Calculated properties

With ωB97M-V//ωB97X-D3(BJ), we obtain for the gas-phase protolysis Sn(CH3)4 + CH3CH2OH → Sn(CH3CH2O)(CH3)3 + CH4 a molar reaction enthalpy Δ$_{r}$H at T = 298 K of -55.0 kJ/mol, a Gibbs free energy change for the reaction at 100 °C and 1 bar of -49.7 kJ/mol, a Gibbs free energy change for the reaction at 200 °C and 1 bar of -47.5 kJ/mol, a Gibbs free energy change for the reaction at 300 °C and 1 bar of -45.1 kJ/mol and a Gibbs free energy change for the reaction at 400 °C and 1 bar of -42.6 kJ/mol. Calculations on the gas-phase protolysis Hf(N(CH3)2)3Cp + HCl → Hf(N(CH3)2)2CpCl + HN(CH3)2 with r²SCAN-D4//ωB97X-D3(BJ) (remark: the same calculation in ωB97M-V missed its lab check on transition metals' reaction enthalpies) yield a molar reaction enthalpy Δ$_{r}$H at T = 298 K of -116.5 kJ/mol. Calculations on the vapor-phase oxidative addition (OA) step Ru(CO)$_{3}$ + H$_{2}$S → RuH(SH)(CO)$_{3}$ with ωB97M-V//ωB97X-D3(BJ) (remark: this method missed its lab check on transition metals' reaction enthalpies) yield a molar reaction enthalpy Δ$_{r}$H at T = 298 K of -199.7 kJ/mol, a Gibbs free energy change for the reaction at 100 °C and 1 bar of -141.1 kJ/mol, a Gibbs free energy change for the reaction at 200 °C and 1 bar of -125.1 kJ/mol, a Gibbs free energy change for the reaction at 300 °C and 1 bar of -109.3 kJ/mol and a Gibbs free energy change for the reaction at 400 °C and 1 bar of -93.6 kJ/mol. With PW6B95-D3(BJ)//ωB97X-D3(BJ), we obtain for the gas-phase protolysis W((CH3)3CN)2(N(CH3)2)2 + HI → W((CH3)3CN)2(N(CH3)2)I + HN(CH3)2 (remark: the same calculation in ωB97M-V missed its lab check on transition metals' reaction enthalpies) a molar reaction enthalpy Δ$_{r}$H at T = 298 K of -76.2 kJ/mol. With PW6B95-D3(BJ)//ωB97X-D3(BJ), we obtain for the gas-phase protolysis Pt(CH3)2CpF + HF → Pt(CH3)CpF2 + CH4 (remark: the same calculation in ωB97M-V missed its lab check on transition metals' reaction enthalpies) a molar reaction enthalpy Δ$_{r}$H at T = 298 K of 23.8 kJ/mol. With ωB97M-V//ωB97X-D3(BJ), we obtain for the oxidative addition PtCl₂(CO)₂(g) + HI(g) → PtHCl₂I(CO)₂(g) (remark: this method missed its lab check on transition metals' reaction enthalpies) a molar reaction enthalpy Δ$_{r}$H at T = 298 K of 62.4 kJ/mol, a Gibbs free energy change for the reaction at 100 °C and 1 bar of 112.7 kJ/mol, a Gibbs free energy change for the reaction at 200 °C and 1 bar of 126.9 kJ/mol, a Gibbs free energy change for the reaction at 300 °C and 1 bar of 141.0 kJ/mol and a Gibbs free energy change for the reaction at 400 °C and 1 bar of 155.2 kJ/mol. With PW6B95-D3(BJ)//ωB97X-D3(BJ), we obtain for the gas-phase protolysis Sc(Me-amd)Cp2 + HCl → ScCp2Cl + HMe-amd (HMe-amd: N,N'-dimethylacetamidine, Me-amd: N,N'-dimethylacetamidinate) (remark: the same calculation in ωB97M-V missed its lab check on transition metals' reaction enthalpies) a molar reaction enthalpy Δ$_{r}$H at T = 298 K of -20.1 kJ/mol. With ωB97M-V//ωB97X-D3(BJ), we obtain for the gas-phase silylation VOCl3 + SiHCl3 → VO(SiCl3)Cl2 + HCl (remark: not checked against measurements; a species has a lower, rearranged form) a molar reaction enthalpy Δ$_{r}$H at T = 298 K of 92.0 kJ/mol, a Gibbs free energy change for the reaction at 100 °C and 1 bar of 96.2 kJ/mol, a Gibbs free energy change for the reaction at 200 °C and 1 bar of 98.6 kJ/mol, a Gibbs free energy change for the reaction at 300 °C and 1 bar of 101.0 kJ/mol and a Gibbs free energy change for the reaction at 400 °C and 1 bar of 103.6 kJ/mol. With ωB97M-V//ωB97X-D3(BJ), we obtain for the gas-phase reaction Ru(cyclo[CHCHCHCHN])(EtCp) + SiH(OSiH3)3 → RuH(cyclo[CHCHCHCHN]) + Si(OSiH3)3(cyclo[C(CH2CH3)CHCHCHCH]) (second reactant: a molecular model of a hydride; surface modeled: silica) (remark: not checked against measurements) a molar reaction enthalpy Δ$_{r}$H at T = 298 K of 331.6 kJ/mol, a Gibbs free energy change for the reaction at 100 °C and 1 bar of 326.0 kJ/mol, a Gibbs free energy change for the reaction at 200 °C and 1 bar of 324.4 kJ/mol, a Gibbs free energy change for the reaction at 300 °C and 1 bar of 322.7 kJ/mol and a Gibbs free energy change for the reaction at 400 °C and 1 bar of 320.9 kJ/mol. Calculations on gas-phase ligand exchange between GaH(C$_{2}$H$_{5}$)$_{2}$ and SiH$_{4}$ to form GaH$_{2}$(C$_{2}$H$_{5}$) and SiH$_{3}$CH$_{2}$CH$_{3}$ with ωB97M-V//ωB97X-D3(BJ) (remark: not checked against measurements) yield a molar reaction enthalpy Δ$_{r}$H at T = 298 K of -12.7 kJ/mol, a Gibbs free energy change for the reaction at 100 °C and 1 bar of -22.3 kJ/mol, a Gibbs free energy change for the reaction at 200 °C and 1 bar of -25.6 kJ/mol, a Gibbs free energy change for the reaction at 300 °C and 1 bar of -29.0 kJ/mol and a Gibbs free energy change for the reaction at 400 °C and 1 bar of -32.6 kJ/mol. With ωB97M-V//ωB97X-D3(BJ), we obtain for the gas-phase abstraction Co(Me-amd)2 + OH → Co(CH3NC(CH2)NCH3)(Me-amd) + H2O (Me-amd: N,N'-dimethylacetamidinate) (remark: this method missed its lab check on transition metals' reaction enthalpies; a ground state's spin is unsure) a molar reaction enthalpy Δ$_{r}$H at T = 298 K of -80.1 kJ/mol, a Gibbs free energy change for the reaction at 100 °C and 1 bar of -83.5 kJ/mol, a Gibbs free energy change for the reaction at 200 °C and 1 bar of -84.9 kJ/mol, a Gibbs free energy change for the reaction at 300 °C and 1 bar of -86.3 kJ/mol and a Gibbs free energy change for the reaction at 400 °C and 1 bar of -87.8 kJ/mol. With CCSD(T)//ωB97X-D3(BJ), we obtain for the gas-phase protolysis SiH3N(CH3)2 + CH3CH2OH → SiH2(N(CH3)2)(OCH2CH3) + H2 a molar reaction enthalpy Δ$_{r}$H at T = 298 K of -106.7 kJ/mol. With CCSD(T)//ωB97X-D3(BJ), we obtain for gas-phase ligand exchange between Hf(CH$_{3}$O)$_{4}$ and GeH$_{4}$ to form HfH(CH$_{3}$O)$_{3}$ and GeH$_{3}$OCH$_{3}$ (remark: not checked against measurements) a molar reaction enthalpy Δ$_{r}$H at T = 298 K of 142.3 kJ/mol. With PW6B95-D3(BJ)//ωB97X-D3(BJ), we obtain for the gas-phase protolysis TiCp(OH)2Cl + H2O → TiCp(OH)3 + HCl (remark: the same calculation in ωB97M-V missed its lab check on transition metals' reaction enthalpies) a molar reaction enthalpy Δ$_{r}$H at T = 298 K of 44.5 kJ/mol. Calculations on the gas-phase abstraction W((CH3)3CN)2(N(CH3)2)2 + OH → W(CH3C(CH2)(CH3)N)((CH3)3CN)(N(CH3)2)2 + H2O with PW6B95-D3(BJ)//ωB97X-D3(BJ) (remark: the same calculation in ωB97M-V missed its lab check on transition metals' reaction enthalpies) yield a molar reaction enthalpy Δ$_{r}$H at T = 298 K of -60.4 kJ/mol. Calculations on the gas-phase abstraction Cu(P(CH3)3)(acac) + CH3 → Cu(CH3C(O)CHC(CH2)O)(P(CH3)3) + CH4 (acac: acetylacetonate) with ωB97M-V//ωB97X-D3(BJ) (remark: this method missed its lab check on transition metals' reaction enthalpies) yield a molar reaction enthalpy Δ$_{r}$H at T = 298 K of -42.5 kJ/mol, a Gibbs free energy change for the reaction at 100 °C and 1 bar of -40.1 kJ/mol, a Gibbs free energy change for the reaction at 200 °C and 1 bar of -39.5 kJ/mol, a Gibbs free energy change for the reaction at 300 °C and 1 bar of -38.9 kJ/mol and a Gibbs free energy change for the reaction at 400 °C and 1 bar of -38.3 kJ/mol.